Simulation summary

Pd2Si in P-62m, interstitial O, another low site, O next to 2 Si, 1.75 Å from the nearest ideal Si site; r²SCAN (remark: not checked against measurements); relative energy (above r2SCAN's most stable site, which has O next to 2 Si, host Si displaced off the lattice sites; without zero-point energy): 0.12 eV
tetragonal copper dialuminide in I4/mcm, interstitial iodine atom, a further low-energy defect structure, host Al dislodged to an off-lattice position by I taking its site, 4 Cu and 12 Al around the I atom, which lies 0.18 Å from the closest ideal Al site; PBEsol on rescaled r²SCAN geometries (remark: not checked against measurements; the small cell strains the interstitial, raising its energy); relative energy (above r2SCAN's most stable site, which has I next to 8 Al and 4 Cu, host Al displaced off the lattice sites; without zero-point energy): -0.11 eV
Au in Fm-3m, interstitial H, another low site, H next to 3 Au, 1.73 Å from the nearest ideal Au site; RPBE on rescaled r²SCAN geometries (remark: not checked against measurements); energy relative to the most stable r2SCAN site (H with 4 Au neighbors) excluding zero-point energy: 0.11 eV
hexagonal AlTi2C in P63/mmc, interstitial hydrogen atom, another low-lying interstitial site, hydrogen adjacent to 3 aluminum and 2 titanium atoms, 1.76 Å from the nearest aluminum position in the perfect crystal; PBEsol on rescaled r²SCAN geometries (remark: not checked against measurements); ΔE without ZPE vs. the lowest-energy r2SCAN site (H next to 1 Al and 3 Ti): 0.23 eV
Ta2C in P-3m1, interstitial H, another low site, H next to 6 Ta and 2 C, 2.17 Å from the nearest ideal Ta site; PBEsol on rescaled r²SCAN geometries (remark: not checked against measurements); energy relative to the most stable r2SCAN site (H with 4 Ta neighbors) excluding zero-point energy: 0.02 eV
Rh in Fm-3m, interstitial He, another low site, He next to 4 Rh, 1.65 Å from the nearest ideal Rh site; r²SCAN (remark: not checked against measurements); energy relative to the most stable r2SCAN site (He with 6 Rh neighbors) excluding zero-point energy: 0.15 eV
hexagonal AlTa2C in P63/mmc, interstitial hydrogen atom, a further low-energy configuration, hydrogen surrounded by 3 tantalum, 3 aluminum and 1 carbon atoms, 2.09 Å off the nearest undisplaced tantalum position; r²SCAN (remark: not checked against measurements); ΔE without ZPE vs. the lowest-energy r2SCAN site (H next to 3 Al and 2 Ta): 0.01 eV
cubic AlIr in Pm-3m, interstitial nitrogen atom, another low-energy site, N coordinated by 4 Al and 2 Ir, 1.50 Å from the closest ideal Ir lattice site; PBEsol on rescaled r²SCAN geometries (remark: not checked against measurements; the real crystal is probably full of vacancies, unlike this ideal one); ΔE without ZPE vs. the lowest-energy r2SCAN site (N next to 4 Al and 2 Ir): 0.01 eV